Task: estimate the r2SCAN+rVV10 result for Ag2HgSnSe4 [#82].
Answer: formation energy -0.27 eV atom⁻¹

Task: estimate the r2SCAN+rVV10 result for BaSrGdNbO6 [P21].
Answer: shear elastic modulus 69 GPa and Young's modulus E 179 GPa

Q: What does r2SCAN+rVV10 give for the (20-1) surface of Zr2CuSi2 [#12]?
A: The work function Φ is 3.32 eV.

Task: estimate the r2SCAN+rVV10 result for La4AsTe7 [#115].
Answer: shear elastic modulus 32 GPa and Young's modulus E 81 GPa

Q: What does r2SCAN+rVV10 give for In24HfAs7Se24 [#1]?
A: The calculated E_g is 0.18 eV.

Task: estimate the r2SCAN+rVV10 result for the (114) surface of BaGaBi2 [I4/mmm].
Answer: specific surface energy 0.49 J/m²

Q: What does r2SCAN+rVV10 give for La2NBr2 [#166]?
A: The density is 5.72 g/cm³, the energy above the lowest-energy combination of other phases is 117 meV atom⁻¹, the cohesive energy is 5.17 eV atom⁻¹ and the electronic DOS g(E_F) is 0.38 per eV per atom.

Q: What does r2SCAN+rVV10 give for CaCdSe2 [#115]?
A: The shear elastic modulus is 6 GPa and the Young's modulus E is 18 GPa.